DFT results

bare InP(110) by HSE06+D3(BJ)//r2SCAN+rVV10 (remark: a thin slab's edges, which may be those of its other face) -> valence band maximum relative to the vacuum level -5.60 eV, conduction band minimum relative to the vacuum level -3.91 eV